Calculated properties

Q: What does revPBE give for orthorhombic Al8Cu4NiCoPt2 (Fmm2)?
A: The density of states within about 0.4 eV of the Fermi level is 0.323 states/eV per atom and the energy of mixing from PtNiCu2Al4 and PtCoCu2Al4 in the Pmm2 structure is 0.565 meV/atom.

Q: What does PBE+D3(BJ) give for Se substituting for I in MoPI (P63mc) (25% Se)?
A: The lattice constant a is 3.314 Å, the lattice constant c is 12.25 Å, the mean distance from the doped site to its 3 nearest neighbours is 2.549 Å and the change in volume per atom is -2.340 %.